Calculated properties

According to PBE+D3, a sheet of Sb2Se2Te (two layers, parallel, Se over Te) (remark: doubtful) has an electron affinity of 3.91 eV.

According to PBE+D3(BJ), NbSSeTe2W (space group No. 156) (1 + 1 superlattice) (remark: doubtful) has a density of states within about 0.4 eV of the Fermi level of 0.465 states/eV per atom.

According to HSE06@PBE, a two-dimensional (2D) nanosheet of Se2W (two layers, turned 180°, Se over a hollow) has a calculated band gap of 1.96 eV.

At the PW91 level, a two-dimensional (2D) nanosheet of SeTeW (two layers, turned 180°, Te over W) (remark: doubtful) shows an electron affinity of 4.42 eV.

At the PBE level, CaMg2Sb2 (space group No. 164) shows a hole mass (harmonic mean over directions) of 0.213 m_e.

According to MACE-MPA-0 (machine-learned potential), MgO6SiSnZn (space group No. 146) (1 + 1 superlattice) has a bulk modulus of 195 GPa.

According to PBEsol, CHf3N2SiZr (space group No. 6) (1 + 1 superlattice) has a volume of 13.4 Å³ per atom.

According to PBE, GaAlSbAs (space group Pc) (2 + 2 superlattice) has a density of 4.555 g/cm³, a mean distance to the nearest neighbour of 2.536 Å, a lattice constant a of 7.310 Å, a lattice constant b of 8.480 Å, a lattice constant c of 7.311 Å and a β of the conventional cell of 109.3 °.

At the PBEsol level, In2PSb (space group P-4m2) shows a formation energy of -0.09 eV per atom.

At the PBE level, CdSSeZn (space group No. 115) (2 + 2 superlattice) shows an electron effective mass of 0.10 electron masses.

At the rSCAN level, a sheet of C (two layers, parallel, C over C) (remark: doubtful) shows a work function of 4.40 eV.

At the r²SCAN+D3(BJ) level, a two-dimensional (2D) nanosheet of Bi2Te3 shows an electron affinity of 4.21 eV.